| Compound | Space group | Theory | Result |
|---|---|---|---|
| HfAg2 | P6/mmm, hexagonal | PET-MAD-S 1.6 (machine-learned potential) | elastic constant C44 23.94 GPa; Poisson's ratio (Hill average) 0.366; longitudinal speed of sound in a polycrystal 3.836 km/s; transverse speed of sound in a polycrystal 1.766 km/s; elastic Debye temperature 223.9 K |
| ordered GaTe0.25S0.75 | P3m1, trigonal | rVV10 | elastic constant C44 8.56 GPa; Poisson's ratio (Hill average) 0.273 |